Simulation summary

1. anatase TiO$_{2}$:Zr (1 Zr_Ti per 8 f.u.), stress-free, space group P-42m: r2SCAN+rVV10 (remark: not checked against measurements) fraction of O character at the top of the valence band 0.97, Ti contribution to the conduction band minimum 0.97
2. perovskite-type CaHfO$_{3}$, (001) film at -1% biaxial strain, space group P21/m: r2SCAN+rVV10 (remark: not checked against measurements) fraction of O character at the top of the valence band 0.94, fraction of Hf character at the top of the valence band 0.05, Hf contribution to the conduction band minimum 0.84, Ca contribution to the conduction band minimum 0.08, O contribution to the conduction band minimum 0.08
3. perovskite cell of 8 SrTiO$_{3}$ units with 1 of its strontium atoms replaced by cadmium, stress-free, space group C2: r2SCAN+rVV10 (remark: not checked against measurements) fraction of O character at the top of the valence band 0.97, Ti contribution to the conduction band minimum 0.93
4. a (111) superlattice of perovskite SrTiO3 and SrHfO3, 2 and 2 cation planes in turn, stress-free, space group Pc: r2SCAN+rVV10 (remark: not checked against measurements) fraction of O character at the top of the valence band 0.96, Ti contribution to the conduction band minimum 0.83, Hf contribution to the conduction band minimum 0.08, O contribution to the conduction band minimum 0.05
5. rutile TiO2, (110) film at 0% biaxial strain, space group P42/mnm: r2SCAN+rVV10 (remark: not checked against measurements) fraction of O character at the top of the valence band 0.97, Ti contribution to the conduction band minimum 0.96
6. perovskite cell of 8 SrTiO$_{3}$ units with 4 of its strontium atoms replaced by calcium, one quasi-random cell, (001) film at +2% biaxial strain, space group Pm: r2SCAN+rVV10 (remark: not checked against measurements; for one orientation of the dopants) fraction of O character at the top of the valence band 0.98, Ti contribution to the conduction band minimum 0.91, O contribution to the conduction band minimum 0.06
7. perovskite cell of 4 SrTiO$_{3}$ units with 1 of its strontium atoms replaced by barium, (001) film clamped to the lattice of SrVO3, space group Cmm2: r2SCAN+rVV10 (remark: not checked against measurements; for one orientation of the dopants) fraction of O character at the top of the valence band 0.98, Ti contribution to the conduction band minimum 0.95
8. anatase TiO2 with 1 Mg for Ti and 1 interstitial Mg in 8 formula units, lowest arrangement found, stress-free, space group P1: r2SCAN+rVV10 (remark: not checked against measurements) fraction of O character at the top of the valence band 0.96, Ti contribution to the conduction band minimum 0.94, O contribution to the conduction band minimum 0.06
9. perovskite SrTiO3 with 1 Zr for Ti in 4 formula units, (111) film at +2% biaxial strain, space group P1: r2SCAN+rVV10 (remark: not checked against measurements; for one orientation of the dopants) fraction of O character at the top of the valence band 0.97, Ti contribution to the conduction band minimum 0.88, O contribution to the conduction band minimum 0.09
10. Sc/Nb-substituted SrHfO$_{3}$ in the perovskite structure (1 Hf-site Sc and 1 Hf-site Nb per 8 f.u.), lowest arrangement found, stress-free, space group P-1: r2SCAN+rVV10 (remark: not checked against measurements) fraction of O character at the top of the valence band 0.94, Nb contribution to the conduction band minimum 0.61, Hf contribution to the conduction band minimum 0.23, O contribution to the conduction band minimum 0.14
11. Sr$_{2}$TiO$_{4}$ in the Ruddlesden-Popper structure, (001) film at +1% biaxial strain, space group I4/mmm: r2SCAN+rVV10 (remark: not checked against measurements) fraction of O character at the top of the valence band 0.98, Ti contribution to the conduction band minimum 0.95
12. perovskite SrTiO3 with 1 Bi for Sr and 1 Li for Sr in 8 formula units, lowest arrangement found, stress-free, space group P4mm: r2SCAN+rVV10 (remark: not checked against measurements) fraction of O character at the top of the valence band 0.99, Ti contribution to the conduction band minimum 0.96
13. perovskite-type KTaO$_{3}$, (001) film at +1% biaxial strain, space group Amm2: r2SCAN+rVV10 (remark: not checked against measurements) fraction of O character at the top of the valence band 1, Ta contribution to the conduction band minimum 0.93, O contribution to the conduction band minimum 0.05
14. anatase modification of TiO$_{2}$, (001) film strained 50% of the way to the lattice of LaNiO3, space group I41/amd: r2SCAN+rVV10 (remark: not checked against measurements) fraction of O character at the top of the valence band 0.97, Ti contribution to the conduction band minimum 0.98
15. rutile TiO2, (111) film clamped to the lattice of MoO2, space group C2/c: r2SCAN+rVV10 (remark: not checked against measurements) fraction of O character at the top of the valence band 0.96, Ti contribution to the conduction band minimum 0.95, O contribution to the conduction band minimum 0.05
16. (La, Ga) co-substituted perovskite SrTiO$_{3}$ (4 La on Sr sites and 4 Ga on Ti sites per 8 formula units), one quasi-random cell, stress-free, space group P1: r2SCAN+rVV10 (remark: not checked against measurements) fraction of O character at the top of the valence band 0.95, Ti contribution to the conduction band minimum 0.87, O contribution to the conduction band minimum 0.09
17. perovskite CaZrO3, (110) film at 0% biaxial strain, space group P-1: r2SCAN+rVV10 (remark: not checked against measurements) fraction of O character at the top of the valence band 0.96, Zr contribution to the conduction band minimum 0.86, O contribution to the conduction band minimum 0.08, Ca contribution to the conduction band minimum 0.07
18. TiO$_{2}$ (anatase, 8 f.u.) with Ba on 1 of the Ti sites and 2 H in interstitial positions, lowest arrangement found, stress-free, space group Cm: r2SCAN+rVV10 (remark: not checked against measurements) fraction of O character at the top of the valence band 0.96, Ti contribution to the conduction band minimum 0.97
19. a (110) superlattice of rutile TiO2 and SiO2, 2 and 1 cation planes in turn, stress-free, space group Cmcm: r2SCAN+rVV10 (remark: not checked against measurements; functionals give different space groups; one mode may be slightly unstable) fraction of O character at the top of the valence band 0.97, Ti contribution to the conduction band minimum 0.94, O contribution to the conduction band minimum 0.05
20. rutile cell of 8 TiO$_{2}$ formula units in which 1 Y and 1 P occupy Ti sites, lowest arrangement found, stress-free, space group P1: r2SCAN+rVV10 (remark: not checked against measurements) fraction of O character at the top of the valence band 0.97, Ti contribution to the conduction band minimum 0.93, O contribution to the conduction band minimum 0.07
21. rutile-structured TiO$_{2}$ with 2 lanthanum substituted for titanium and 1 missing oxygen atom per 8 formula units, lowest arrangement found, (110) film at +2% biaxial strain, space group P1: r2SCAN+rVV10 (remark: not checked against measurements; the rutile cell is partly reconstructed; for one orientation of the dopants) fraction of O character at the top of the valence band 0.96, Ti contribution to the conduction band minimum 0.89, O contribution to the conduction band minimum 0.10
22. TiO$_{2}$ (rutile), (111) film clamped to the lattice of IrO2, space group C2/m: r2SCAN+rVV10 (remark: not checked against measurements; its symmetry isn't settled) fraction of O character at the top of the valence band 0.98, Ti contribution to the conduction band minimum 0.96
23. (111) superlattice composed of the perovskites SrTiO$_{3}$ and CaTiO$_{3}$, 3 and 1 cation planes in turn, stress-free, space group P1: r2SCAN+rVV10 (remark: not checked against measurements) fraction of O character at the top of the valence band 0.97, Ti contribution to the conduction band minimum 0.92, O contribution to the conduction band minimum 0.05
24. perovskite cell of 8 BaTiO$_{3}$ units with 6 of its barium atoms replaced by calcium, one quasi-random cell, stress-free, space group P42mc: r2SCAN+rVV10 (remark: not checked against measurements) fraction of O character at the top of the valence band 0.97, Ti contribution to the conduction band minimum 0.95